DFT (r2SCAN) gives Mg₁₇Sr₂ (P6₃/mmc) a modulus of rigidity of 23.6 GPa, a tensile modulus of 57.5 GPa, a Poisson ratio (ν) of 0.22, a ρ of 2.00 g/cm3, a bulk modulus B of 34.1 GPa and an elastic anisotropy index Aᵁ of 0.16.

DFT (r2SCAN) predicts that Ir₂CeSi (I4₁/amd) has a modulus of rigidity of 68.3 GPa, a tensile modulus of 181 GPa, a Poisson ratio (ν) of 0.32, a ρ of 12.5 g/cm3, a bulk modulus B of 169 GPa and an elastic anisotropy index Aᵁ of 0.25.

DFT (r2SCAN) gives Al₆Fe₅Mn (Cmmm) a modulus of rigidity of 68.4 GPa, a tensile modulus of 175 GPa, a Poisson ratio (ν) of 0.28, a ρ of 5.30 g/cm3, a bulk modulus B of 133 GPa and an elastic anisotropy index Aᵁ of 4.0.

r2SCAN+rVV10 gives In₂MnBiS₆ (P2₁/m) a modulus of rigidity of 18.1 GPa, a tensile modulus of 46.5 GPa, a Poisson ratio (ν) of 0.29, a ρ of 4.69 g/cm3, a bulk modulus B of 35.6 GPa and an elastic anisotropy index Aᵁ of 0.99.

DFT (r2SCAN) gives CoPt2 (Pnma) a modulus of rigidity of 98.8 GPa, a tensile modulus of 261 GPa, a Poisson ratio (ν) of 0.32, a ρ of 17.7 g/cm3, a bulk modulus B of 242 GPa and an elastic anisotropy index Aᵁ of 0.59.

DFT (r2SCAN) predicts that Sn₂NiTi₆ (P6̄2m) has a modulus of rigidity of 58.1 GPa, a tensile modulus of 150 GPa, a Poisson ratio (ν) of 0.29, a ρ of 6.11 g/cm3, a bulk modulus B of 117 GPa and an elastic anisotropy index Aᵁ of 0.42.

DFT (r2SCAN) predicts that RhZrMg (Pnma) has a modulus of rigidity of 41.8 GPa, a tensile modulus of 112 GPa, a Poisson ratio (ν) of 0.33, a ρ of 6.66 g/cm3, a bulk modulus B of 112 GPa and an elastic anisotropy index Aᵁ of 0.17.

DFT (r2SCAN) predicts that PtLa₂Si₂ (C2/m) has a modulus of rigidity of 40.8 GPa, a tensile modulus of 104 GPa, a Poisson ratio (ν) of 0.28, a ρ of 7.40 g/cm3, a bulk modulus B of 75.4 GPa and an elastic anisotropy index Aᵁ of 0.53.